* Hf$_{4}$In$_{3}$ (space group P6/mmm): PBEsol, fully quasi-harmonic average linear CTE at 300 K from full quasi-harmonic PBEsol calculations 10.5 10⁻⁶/K
* Li2HfTeO6 (space group R3): DFT-PBEsol average linear CTE at 300 K from full quasi-harmonic PBEsol calculations 11.2 10⁻⁶/K, PBEsol share of the thermal expansion from γ > 0 modes offset by γ < 0 modes at 300 K 0.0 %
* Sc3Zr5Co4Si8 (space group Pm): DFT-PBEsol average linear CTE at 300 K from full quasi-harmonic PBEsol calculations 8.2 10⁻⁶/K, PBEsol percentage of the other modes' thermal expansion cancelled at 300 K by phonons that stiffen on expansion 0.0 %
* Ca$_{2}$Pd$_{4}$GeAs (space group Pmn2$_{1}$): PBEsol, fully quasi-harmonic average linear CTE at 300 K from full quasi-harmonic PBEsol calculations 15.5 10⁻⁶/K
* RbMoRe$_{2}$As$_{3}$ (space group P2$_{1}$/m): DFT-PBEsol average linear CTE at 300 K from full quasi-harmonic PBEsol calculations 23.3 10⁻⁶/K, PBEsol percentage of the other modes' thermal expansion cancelled at 300 K by phonons that stiffen on expansion 0.0 %
* V$_{2}$CrBC$_{2}$ (space group Cmcm): PBEsol, fully quasi-harmonic average linear CTE at 300 K from full quasi-harmonic PBEsol calculations 6.0 10⁻⁶/K
* VRh2Al2 (space group P4mm): DFT-PBEsol average linear CTE at 300 K from full quasi-harmonic PBEsol calculations 9.0 10⁻⁶/K, PBEsol percentage of the other modes' thermal expansion cancelled at 300 K by phonons that stiffen on expansion 0.0 %